{"formula": "orthorhombic Hf3CO2", "sg": "Immm", "xc": "mBEEF", "density of states within about 0.2 eV of the Fermi energy [states/eV per atom]": 0.285}
{"formula": "cubic AgCaAs", "sg": "F-43m", "xc": "r²SCAN+D3(BJ)", "theoretical minimum direct band gap [eV]": 0.152}
{"formula": "Ga3Al2Sb5", "sg": "C2", "xc": "r²SCAN+D4", "formation energy from the elements [eV per atom]": -0.22}
{"formula": "orthorhombic ordered Sc0.25Al0.75N", "sg": "Amm2", "case": "-2.4% [010] uniaxial strain", "xc": "DD-r²SCANH", "theoretical band gap [eV]": 4.69}
{"formula": "orthorhombic TaBa2KO5", "sg": "Immm", "xc": "r²SCAN+D3(BJ)-ATM", "remark": "doubtful: it includes the strain energy of another functional's geometry", "formation energy from the elements [eV per atom]": -2.95}
{"formula": "cubic ordered W0.375Mo0.625", "sg": "Im-3m", "xc": "DFT-PBEsol", "density of states within about 0.2 eV of the Fermi energy [states/eV per atom]": 0.559}
{"formula": "monoclinic AgYSrSe3", "sg": "C2/m", "xc": "mBEEF", "average electron effective mass [m_e]": 0.45}
{"formula": "hexagonal SnCrO2", "sg": "P63/mmc", "case": "+1.5% (11-20) biaxial strain, out-of-plane dimension fixed", "xc": "hybrid DFT (HSE06)", "net magnetization [μB/atom]": 0.74}